{"compound": "Y4Sn2Ge", "space_group": "C2/m", "method": "DFT (r2SCAN)", "number of electrons in occupied 4s states per Ge atom": 1.4, "occupied Ge 4s band centre relative to EF [eV]": -8.44, "number of electrons in occupied 4p states per Ge atom": 3.1, "occupied Ge 4p band centre relative to EF [eV]": -2.13}
{"compound": "Ca2Pd4InSn", "space_group": "P-3m1, no. 164", "method": "DFT (r2SCAN)", "NN Pd–In separation [Å]": 2.73, "NN Pd–Sn separation [Å]": 2.73, "NN Ca–Pd separation [Å]": 2.96}
{"compound": "NaPuI4", "space_group": "C2/m", "method": "r²SCAN+rVV10", "NN Pu–I separation [Å]": 3.05, "NN Na–I separation [Å]": 3.17}
{"compound": "Bi5S8", "space_group": "F-43m, no. 216", "method": "r²SCAN+rVV10", "NN Bi–S separation [Å]": 2.59}
{"compound": "Pd14AgBi", "space_group": "P4/mmm, no. 123", "method": "DFT (r2SCAN)", "free-carrier plasma frequency [eV]": 3.52, "r.m.s. Fermi speed [×10⁵ m/s]": 2.50, "ρ0λ product [×10⁻¹⁶ Ω m²]": 11.4, "plasma frequency along the direction where it is lowest [eV]": 3.24, "highest plasma frequency ωp in any direction [eV]": 3.66, "best-axis ρλ [×10⁻¹⁶ Ω m²]": 10.8}
{"compound": "Rb2AsO3F", "space_group": "Pnma", "method": "hybrid DFT (HSE06)", "calculated minimum direct energy gap [eV]": 5.55, "calculated band-gap energy (incl. SOC) [eV]": 5.55}
{"compound": "Ag2ZrIn", "space_group": "P4mm, no. 99", "method": "DFT (r2SCAN)", "nearest-neighbour spacing d(Ag–Ag) [Å]": 2.87, "NN Ag–In separation [Å]": 2.95, "NN Ag–Zr separation [Å]": 3.00}
{"compound": "Ta4MnSi3", "space_group": "I4/mcm, no. 140", "method": "DFT (r2SCAN)", "volume scaling exponent of the magnetic moment": 1.47, "bulk modulus under hydrostatic loading [GPa]": 202}
{"compound": "TlCr(SO4)2", "space_group": "P-3, no. 147", "method": "r²SCAN+U", "principal component of the electric field gradient at the thallium site [×10²¹ V/m²]": 6.30, "Tl quadrupolar asymmetry parameter ηQ": 0.00, "principal component of the electric field gradient at the chromium site [×10²¹ V/m²]": -0.81, "Cr quadrupolar asymmetry parameter ηQ": 0.00, "magnitude of the Cr quadrupole coupling constant [MHz]": 2.95, "frequency of the uppermost Cr NQR line [MHz]": 1.48}
{"compound": "InSbS", "space_group": "Cm, no. 8", "method": "hybrid DFT (HSE06)", "calculated energy gap [eV]": 1.29}
{"compound": "DyAsS", "space_group": "Pnma", "method": "DFT (r2SCAN)", "shear modulus μ [GPa]": 62.1, "Young's modulus (Y) [GPa]": 152, "Poisson's ratio σ": 0.22, "mass per unit volume [g/cm³]": 7.22, "bulk modulus under hydrostatic loading [GPa]": 90.6, "universal elastic anisotropy index": 0.46}
{"compound": "La2NiPd3Sn4", "space_group": "P-4m2", "method": "DFT (r2SCAN)", "CIE L*": 76, "CIELAB a* (+ red, − green)": 1, "color parameter b*": 14, "metric chroma C*ab": 14}
{"compound": "Mn3(P2O7)2", "space_group": "P-1, no. 2", "method": "r²SCAN+U", "width of the fully spin-polarized energy window below the VBM [eV]": 1.61, "width of the fully spin-polarized energy window above the CBM [eV]": 2.26}
{"compound": "BaMg2InGa", "space_group": "I4mm, no. 107", "method": "DFT (r2SCAN)", "bare Drude plasma energy [eV]": 4.58, "lowest of the three principal unscreened plasma energies [eV]": 4.19, "lowest plasmon energy [eV]": 10.58, "negative of the ratio of the real to the imaginary part of the permittivity at 633 nm": 0.30, "percentage of solar radiation absorbed by an opaque slab [%]": 43, "luminous transmittance of a 10 nm thick film [%]": 29}
{"compound": "Y2PdAu3Al4", "space_group": "P-4m2, no. 115", "method": "DFT (r2SCAN)", "remark": "metallic, and in good metals electrons carry most of the heat", "Pugh ratio (K/G)": 2.85, "longitudinal sound velocity vL [km/s]": 4.43, "S-wave velocity VS [km/s]": 2.17, "Debye-averaged speed of sound [km/s]": 2.44, "Debye temperature [K]": 271, "minimal lattice thermal conductivity (k_min) [W/m·K]": 0.68}
{"compound": "ordered In0.25Ga0.75N", "space_group": "Cm, no. 8", "method": "DFT (r2SCAN)", "C44 [GPa]": 88.3, "C55 [GPa]": 102, "C66 [GPa]": 81.6, "C15 [GPa]": 24.7, "C25 [GPa]": -10.6, "C35 [GPa]": -7.8}